Simulation summary

HISS run on AlScN2 (space group C2/m) finished: computed minimum vertical band gap = 3.011 eV
HSE06 run on Al₂In₂P₃As (space group Amm2, orthorhombic) finished: computed minimum vertical band gap = 2.212 eV
revPBE0 run on Ta₂AlLuO₈ (space group P2/m, monoclinic) finished: computed minimum vertical band gap = 4.756 eV
r2SCAN0 run on CuGa3As2Se2 (space group P-4m2) finished: computed minimum vertical band gap = 1.954 eV